First-principles data

compound  symmetry  system  functional  result
Hf2 O8 Ti1 V1  Pmmm, #47  neutral hafnium vacancy (site 2 of 2), 36-atom cell, from the pure elements  r2SCAN+D3(BJ)-ATM  formation enthalpy 12.62 eV
In4 N2 P1 Sb1  Amm2, #38  substitutional ruthenium impurity at the antimony site, 1 in 4  PBEsol  ΔE_sub -0.26 eV